We ran r²SCAN molecular dynamics on a recoiling O atom in HfO2 (monoclinic baddeleyite structure, axes a < b < c, β = 99°, bonded to 4 Hf, 192-atom cell at 0 K, kicked along [0.17 -1 0.28], 30° from pointing at a bonded neighbour, on a line that passes 1.1 Å from the Hf atom 1.9 Å ahead) and found that its peak kinetic energy of any non-PKA atom (11.9 eV recoil) is 2.3 eV, its peak kinetic energy of any non-PKA atom (17.2 eV recoil) is 3.9 eV, its peak kinetic energy of any non-PKA atom (24.8 eV recoil) is 6.3 eV, its peak kinetic energy of any non-PKA atom (29.7 eV recoil) is 6.9 eV, its peak kinetic energy of any non-PKA atom (32.6 eV recoil) is 6.5 eV and its peak kinetic energy of any non-PKA atom (35.7 eV recoil) is 7.6 eV.

When an adlayer of TaCp on Al-terminated Al3Ta(110) (1.86 nm² cell) is calculated with optB88-vdW//rev-vdW-DF2 (remark: not checked against measurements; lies above a mixture of thinner and denser layers in rev-vdW-DF2), the mean formation energy per adsorbate at 1.6 per nm², against Ta(s), CH4(g) and H2(g) is 4.72 eV and the mean formation energy per adsorbate at 2.2 per nm², against Ta(s), CH4(g) and H2(g) is 4.77 eV.

When a Ga vacancy defect in monoclinic IGZO (space group #10) (Ga and Zn ordered in rows, charge -2, spin 1/2, about Cs symmetry, nucleus: In with 6 O at 2.10 to 2.25 Å, 3.49 Å from the atom with the most spin) is calculated with DD-PBE0 on HSE06 geometries (remark: this charge is never the stable one; a lower, rearranged state exists; the state is in doubt; the isotropic part lacks core polarization), the A_iso(¹¹⁵In) is -4.21 MHz and the anisotropic ¹¹⁵In hyperfine interaction constant b (A∥ = a + 2b) is 0.25 MHz.

We ran ωB97X-D3(BJ) on gaseous Zr(NEt2)2⁺ (doublet, rearranged, cation of: bis(diethylamido)zirconium) and found that its zero-point energy EZP is 7.594 eV.